Computed values

Within TM, the (110) surface of AuAg5 [P4/mmm] (6.1 Å film) (remark: doubtful: it includes the strain energy of another functional's geometry) is found to have a γ_surf of 1.34 J/m^2.
Within DFT-r2SCAN, a neutral Mg vacancy in Sr2Mg2SiGe [P4mm] (24-atom cell) is found to have an average nearest-neighbor outward relaxation at the defect site of 0.056 Å and a maximum host-atom displacement of 0.123 Å.
Within r2SCAN+D3(BJ), Te on the Br site in H6AlO4Br [C2/c, monoclinic] (sublattice concentration 1/4) is found to have a calculated largest energy gap near the Fermi level of 3.103 eV and a calculated HOMO-LUMO gap of 0.913 eV.
Pd3Au12In [P4/mmm, tetragonal] was studied in DFT (LDA), where its density of states within about 0.4 eV of the Fermi energy equals 0.311 states/eV per atom.
A two-dimensional (2D) nanosheet of AsS2 [C2, monoclinic] (thickness of 2 layers) was studied in HISS, where its calculated lowest direct band-gap energy E_dir equals 3.685 eV and its directional harmonic mean hole mass ⟨1/mh*⟩⁻¹ equals 0.581 mₑ.
Within DFT-r2SCAN, Ge on the P site (next to 4 In) in InGaPAs [P-4m2, tetragonal] (sublattice concentration 1/8) is found to have an a-axis lattice constant of 4.067 Å, a c of 11.77 Å, an average distance from the impurity site to the 4 nearest atoms of 2.586 Å and a volumetric strain based on volume per atom of 0.655 %.
Within DFT-HSE06, the (10-11) surface of BaCaBiBr [R-3m] (4.5 Å film) is found to have an IP of 4.60 eV.
Within r2SCAN+rVV10, a two-dimensional (2D) nanosheet of ZrSnPtS6 [Cm, monoclinic] (1L nanosheet) is found to have an IP of 6.68 eV.
RbK3Na2Li2Te4 [Fmm2, orthorhombic] was studied in DFT-r2SCAN, where its mean atomic volume equals 33.3 Å³/atom.
Within WC, Sb on the Se site in Sr2Fe3O3Se2 [Pbam, orthorhombic] (sublattice concentration 1/8) (remark: doubtful: it includes the strain energy of another functional's geometry) is found to have a substitution energy E_sub of 2.14 eV.
The (100) surface of MnAg3Se4 [I-42m] (8.8 Å film) was studied in r2SCAN+rVV10, where its density of states within about 0.2 eV of the Fermi energy equals 0.394 states/eV per atom, its spin polarization near the Fermi level equals 60.32 % and its maximum local spin moment equals 3.660 μ_B.
ScAl3N4 [P-43m, cubic] was studied in RPA@r2SCAN, where its formation enthalpy equals -1.52 eV atom⁻¹.
Within WC, CdHfTiO5 [Cmc21, orthorhombic] is found to have a calculated bandgap of 3.05 eV.
Within rev-vdW-DF2+U, MgTm [Pm-3m, cubic] is found to have a density of states within about 0.2 eV of the Fermi energy of 4.047 states/eV per atom, a Fermi velocity averaged over the Fermi surface of 0.935 10⁵ m/s, a spin polarization near the Fermi level of -78.48 % and a maximum local spin moment of 1.335 μ_B.
Within rVV10, RhPoAt [C2/m, monoclinic] is found to have a formation enthalpy of -0.24 eV atom⁻¹.
the HfGeS (1 0 0) surface [P4/nmm, tetragonal] (5.4 Å slab) was studied in DFT-HSE06, where its E_vac − EF equals 4.42 eV.
Within DFT (LDA), the Mo2Ru5 (11-20) surface [R-3m, rhombohedral] (6.7 Å slab) (remark: doubtful: it includes the strain energy of another functional's geometry) is found to have a γ_surf of 3.30 J/m^2.
Within r2SCAN+D3(BJ), As substituting for Pt (site 2 of 2) in D022 VPt3 [I4/mmm] (1 in 24) (remark: doubtful: it includes the strain energy of another functional's geometry) is found to have a substitution energy E_sub of 0.73 eV.
Within HSE12, a neutral In-site vacancy in YScZnIn [F-43m, cubic] (32-atom host supercell) is found to have a density of states within about 0.4 eV of the Fermi energy of 0.516 states/eV per atom.
Within PET-OMat-S (machine-learned potential), Ge on the N site in AgCNS [Pnnm, orthorhombic] (sublattice concentration 1/8) is found to have a substitution energy E_sub of 2.83 eV.
A neutral Sc vacancy (next to 1 As and 5 Te) in Sc3AsTe3 [P21/m] (28-atom cell, from the pure elements) was studied in DFT-HSE06 (remark: doubtful: it includes the strain energy of another functional's geometry), where its formation enthalpy equals 5.98 eV.
the Sc5ZrRh6 (0 1 0) surface [Cmmm, orthorhombic] (20.2 Å slab) was studied in v2-sregTM, where its calculated bandgap equals 0.00 eV.
the Ni6In2SnSb (11-20) surface [P-6m2, hexagonal] (8.3 Å slab) was studied in DFT-HSE06, where its calculated bandgap equals 0.00 eV.
Within DFT-r2SCAN, PdPt2Al [P4/mmm, tetragonal] is found to have a mean atomic volume of 14.7 Å³/atom.